amorphous TiO2 with 4.1 OH per nm², carrying the product of Ru(acac)2(CO)2 → Ru(acac)2(CO)* + CO, H2 adsorbed, at a gas pressure of 10 Pa, in a 1.46 nm² simulation cell by transition-state theory on r2SCAN+rVV10 (remark: not checked against measurements; one patch of a glass that a learned potential made) → common logarithm of the fraction of sites occupied by the intact molecule at equilibrium at 250 °C, disregarding reactions -8.1
amorphous HfO2 surface with an OH density of 6.7 nm⁻² and chemisorbed O-Ru(EtCp)* formed when Ru(EtCp)(dmpd) reacts at O-H* and releases Hdmpd, H2 adsorbed, at a gas pressure of 10 Pa, in a 1.19 nm² simulation cell by transition-state theory on ωB97M-V//r2SCAN+rVV10 (remark: not checked against measurements; one patch of a glass that a learned potential made; the reference surface relaxed to a lower form) → common logarithm of the fraction of sites occupied by the intact molecule at equilibrium at 250 °C, disregarding reactions -8.9
clean Ru(10-10), MoO2Cl2 adsorbed on a full inhibitor layer of (dimethylamino)trimethylsilane (bound by SiMe3(NMe2) → SiC5H14N* + ½ H2; 2.2 per nm²), less one molecule per cell,, at a gas pressure of 10 Pa, in a 0.92 nm² simulation cell by transition-state theory on rev-vdW-DF2//r2SCAN+rVV10 (remark: not checked against measurements; its electronic state is in doubt; r2SCAN+rVV10's magnetism here may be an artefact; with estimated vibrations) → common logarithm of the fraction of sites occupied by the intact molecule at equilibrium at 400 °C, disregarding reactions 0.0
clean W(110), WOCl4 adsorbed on a full inhibitor layer of butanethiol (bound by BuSH → C4H9S* + ½ H2; 6.1 per nm²), at a gas pressure of 10 Pa, in a 1.48 nm² simulation cell by transition-state theory on r2SCAN+rVV10 (remark: not checked against measurements; the adsorbed precursor is ionized, so this holds only at about one per cell; with estimated vibrations) → common logarithm of the fraction of sites occupied by the intact molecule at equilibrium at 400 °C, disregarding reactions -3.8
bare (100) face of TiN, MoO2Cl2 adsorbed on a full inhibitor layer of 1,2-ethanedithiol (bound by ethanedithiol → C2H5S2* + ½ H2; 3.4 per nm²), less one molecule per cell,, at a gas pressure of 10 Pa, in a 1.78 nm² simulation cell by transition-state theory on r2SCAN+rVV10 (remark: not checked against measurements; the reference layer relaxed to a lower form; with estimated vibrations) → common logarithm of the fraction of sites occupied by the intact molecule at equilibrium at 400 °C, disregarding reactions 0.0
clean Cu(111), (2,4-dimethylpentadienyl)(ethylcyclopentadienyl)ruthenium adsorbed on a full inhibitor layer of aniline (bound by aniline → C6H6N* + ½ H2; 5.4 per nm²), less one molecule per cell,, at a gas pressure of 10 Pa, in a 1.48 nm² simulation cell by transition-state theory on r2SCAN+rVV10 (remark: not checked against measurements; with estimated vibrations) → common logarithm of the fraction of sites occupied by the intact molecule at equilibrium at 250 °C, disregarding reactions -10.0
Mo(110) surface covered by half a monolayer of oxygen on triply coordinated sites in a (2×1) pattern, HfCl4 adsorbed on a full inhibitor layer of butanethiol (bound by BuSH → C4H9S* + ½ H2; 5.0 per nm²), at a gas pressure of 10 Pa, in a 1.82 nm² simulation cell by transition-state theory on rev-vdW-DF2//r2SCAN+rVV10 (remark: not checked against measurements; with estimated vibrations) → common logarithm of the fraction of sites occupied by the intact molecule at equilibrium at 250 °C, disregarding reactions -9.4
amorphous MoO3 with 4.1 OH per nm² (a model of molybdenum's native oxide), H2 adsorbed on a full inhibitor layer of aniline (bound by aniline + OH* → C6H6N* + H2O; 2.7 per nm²), 1.46 nm² cell, gas at 10 Pa by transition-state theory on HSE06-D3(BJ)//r2SCAN+rVV10 (remark: r2SCAN+rVV10 missed its lab check on layers' densities and losses; one patch of a glass that a learned potential made) → common logarithm of the fraction of sites occupied by the intact molecule at equilibrium at 250 °C, disregarding reactions -7.0
monoclinic ZrO2(-111), hydroxylated (4.5 bridging OH per nm²), tricarbonyl(trimethylenemethane)ruthenium adsorbed on a full inhibitor layer of ethanol (bound by EtOH + OH* → C2H5O* + H2O; 4.5 per nm²), less one molecule per cell,, at a gas pressure of 10 Pa, in a 1.33 nm² simulation cell by transition-state theory on optB88-vdW//r2SCAN+rVV10 (remark: not checked against measurements; with estimated vibrations) → common logarithm of the fraction of sites occupied by the intact molecule at equilibrium at 250 °C, disregarding reactions -4.2
bare a-Al2O3, tetrakis(tert-butoxo)hafnium adsorbed, at a gas pressure of 10 Pa, in a 1.11 nm² simulation cell by transition-state theory on r2SCAN+rVV10 (remark: crowded by its periodic images; one patch of a glass that a learned potential made) → common logarithm of the fraction of sites occupied by the intact molecule at equilibrium at 250 °C, disregarding reactions 0.0
hydroxylated (0001) face of hexagonal wurtzite ZnO with OH in bridging positions at 5.6 groups per nm², tricarbonyl(2,3-dimethylbutadiene)ruthenium adsorbed, at a gas pressure of 10 Pa, in a 1.08 nm² simulation cell by transition-state theory on r2SCAN+rVV10 (remark: not checked against measurements; a lower, reacted state exists; the polar slab has an unscreened field) → common logarithm of the fraction of sites occupied by the intact molecule at equilibrium at 250 °C, disregarding reactions -6.6
non-crystalline SiO2 with 4.1 surface OH groups per square nanometer, (cyclopentadienyl)tris(dimethylamido)hafnium adsorbed on a full inhibitor layer of octylphosphonic acid (bound by OctPO3H2 + OH* → PC8H18O3* + H2O; 4.1 per nm²), at a gas pressure of 10 Pa, in a 1.45 nm² simulation cell by transition-state theory on r2SCAN+rVV10 (remark: not checked against measurements; one patch of a glass that a learned potential made; the slab has a lower form; with estimated vibrations) → common logarithm of the fraction of sites occupied by the intact molecule at equilibrium at 250 °C, disregarding reactions -9.5
amorphous Si2N2O with 1.7 NH2, 3.4 OH and 3.4 NH per nm², methoxo(methyl)bis(methylcyclopentadienyl)hafnium adsorbed, 1.18 nm² cell, gas at 10 Pa by transition-state theory on optB88-vdW//r2SCAN+rVV10 (remark: not checked against measurements; one patch of a glass that a learned potential made; the slab has a lower form) → common logarithm of the fraction of sites occupied by the intact molecule at equilibrium at 250 °C, disregarding reactions -2.6
Si(100)-(2×1), with one H on each dimer atom, carrying the product of MoOF4 → MoOF4* (with new covalent bonds, with further changes of bonds), H2 adsorbed, at a gas pressure of 10 Pa, in a 1.18 nm² simulation cell by transition-state theory on r2SCAN+rVV10 (remark: not checked against measurements; the precursor's own reaction is doubtful) → common logarithm of the fraction of sites occupied by the intact molecule at equilibrium at 250 °C, disregarding reactions -8.5
wurtzite-type CoO(0001) surface with a bridging OH coverage of 5.7 nm⁻² (model of the native oxide of Co), tetrakis(dimethylamido)hafnium adsorbed on a full inhibitor layer of bis(dimethylamino)dimethylsilane (bound by SiMe2(NMe2)2 + H* → SiC4H12N* + C2H7N; 2.8 per nm²), at a gas pressure of 10 Pa, in a 1.40 nm² simulation cell by transition-state theory on rev-vdW-DF2//r2SCAN+rVV10 (remark: not checked against measurements; this method nearly closes the oxide's gap; with estimated vibrations) → common logarithm of the fraction of sites occupied by the intact molecule at equilibrium at 250 °C, disregarding reactions -10.6
clean Rh(111), MoO2Cl2 adsorbed on a full inhibitor layer of (dimethylamino)trimethylsilane (bound by SiMe3(NMe2) → SiC5H14N* + ½ H2; 2.0 per nm²), at a gas pressure of 10 Pa, in a 0.99 nm² simulation cell by transition-state theory on optB88-vdW//r2SCAN+rVV10 (remark: not checked against measurements; its electronic state is in doubt; r2SCAN+rVV10's magnetism here may be an artefact; with estimated vibrations) → common logarithm of the fraction of sites occupied by the intact molecule at equilibrium at 400 °C, disregarding reactions -1.0
clean Co(0001), dicobalt hexacarbonyl tert-butylacetylene adsorbed, at a gas pressure of 10 Pa, in a 1.47 nm² simulation cell by transition-state theory on r2SCAN+rVV10 → common logarithm of the fraction of sites occupied by the intact molecule at equilibrium at 250 °C, disregarding reactions 0.0
hydroxylated hexagonal La2O3(0001) (10.0 OH/nm²), MoCl5 adsorbed on a full inhibitor layer of aniline (bound by aniline + OH* → C6H6N* + H2O; 3.3 per nm²), less one molecule per cell,, at a gas pressure of 10 Pa, in a 1.20 nm² simulation cell by transition-state theory on optB88-vdW//r2SCAN+rVV10 (remark: not checked against measurements; the adsorbed precursor is ionized, so this holds only at about one per cell; the slab has a lower form; the surface has many forms, and lower ones may exist; with estimated vibrations) → common logarithm of the fraction of sites occupied by the intact molecule at equilibrium at 400 °C, disregarding reactions -2.8
non-crystalline InGaZnO4 with 6.9 surface OH groups per square nanometer, tricarbonyl(2,3-dimethylbutadiene)ruthenium adsorbed, at a gas pressure of 10 Pa, in a 1.16 nm² simulation cell by transition-state theory on optB88-vdW//r2SCAN+rVV10 (remark: not checked against measurements; one patch of a glass that a learned potential made; the slab has a lower form) → common logarithm of the fraction of sites occupied by the intact molecule at equilibrium at 250 °C, disregarding reactions -5.1
bare Pt(111), MoCl5 adsorbed on a full inhibitor layer of pyridine (bound by pyridine → C5H4N* + ½ H2; 4.2 per nm²), 1.67 nm² cell, gas at 10 Pa by transition-state theory on optB88-vdW//r2SCAN+rVV10 (remark: not checked against measurements; each molecule is taken to wait as the bound ion; the adsorbed precursor is ionized, so this holds only at about one per cell; with estimated vibrations) → common logarithm of the fraction of sites occupied by the intact molecule at equilibrium at 400 °C, disregarding reactions 0.0
distorted cubic TaN(100), bare, HfCl4 adsorbed on a full inhibitor layer of bis(dimethylamino)dimethylsilane (bound by SiMe2(NMe2)2 → SiC4H12N* + C2H6N*; 1.3 per nm²), at a gas pressure of 10 Pa, in a 1.54 nm² simulation cell by transition-state theory on optB88-vdW//r2SCAN+rVV10 (remark: not checked against measurements; its electronic state is in doubt; the ideal slab's distortion is peculiar to this cell; with estimated vibrations) → common logarithm of the fraction of sites occupied by the intact molecule at equilibrium at 250 °C, disregarding reactions -0.5
bare C54-TiSi2(001), MoCl5 adsorbed on a full inhibitor layer of ethanol (bound by EtOH → C2H5O* + H*; 5.1 per nm²), less one molecule per cell,, 1.57 nm² cell, gas at 10 Pa by transition-state theory on r2SCAN+rVV10 (remark: not checked against measurements; the slab has a lower form; with estimated vibrations) → common logarithm of the fraction of sites occupied by the intact molecule at equilibrium at 400 °C, disregarding reactions 0.0
amorphous WO3 with 4.1 OH/nm² (model of the native oxide on W), MoO2Cl2 adsorbed on a full inhibitor layer of trimethoxy(propyl)silane (bound by Si(nPr)(OMe)3 + H* → SiC5H13O2* + CH4O; 2.0 per nm²), less one molecule per cell,, at a gas pressure of 10 Pa, in a 1.46 nm² simulation cell by transition-state theory on r2SCAN+rVV10 (remark: not checked against measurements; one patch of a glass that a learned potential made; with estimated vibrations) → common logarithm of the fraction of sites occupied by the intact molecule at equilibrium at 400 °C, disregarding reactions -7.3